Calculated properties

## GaLa3O (P4/mmm, #123)
SCAN+rVV10 results
mean atomic volume: 23.8 A^3/atom

## BaNiPt2 (R-3m, #166)
DFT-LDA results
mean atomic volume: 22.0 A^3/atom

## BaCdAg2Zn (F222)
HISS results
mean atomic volume: 26.0 A^3/atom

## C2NbW (R3m, #160)
PET-OMat-S (machine-learned potential) results
mean atomic volume: 11.1 A^3/atom

## AgAlGeS4 (I-4, #82)
hybrid DFT (HSE06) results
mean atomic volume: 22.3 A^3/atom

## Al3As3GaP (P3m1, #156)
PET-OMat-S+D3(BJ) (machine-learned potential) results
mean atomic volume: 22.1 A^3/atom

## AlMo3PtTi3 (R3, #146)
DFT-LDA results
mean atomic volume: 14.9 A^3/atom

## MoNiRu2 (P-6m2, #187)
SevenNet-l3i5 (machine-learned potential) results
mean atomic volume: 13.7 A^3/atom

## Sr2Ru4Si3Ge (Amm2), at 10 GPa
DFT (PBEsol) results
mean atomic volume: 16.5 A^3/atom

## Zn2Si2PAs3 (C2)
DFT (r2SCAN) results
mean atomic volume: 20.8 A^3/atom

## Co3Ti4W (P4/mmm, #123)
DFT (PBEsol) results
mean atomic volume: 13.4 A^3/atom

## Al4As4GaP (Imm2, #44), external pressure of 6 GPa
r2SCAN+D3(BJ)-ATM+SOC results
mean atomic volume: 20.7 A^3/atom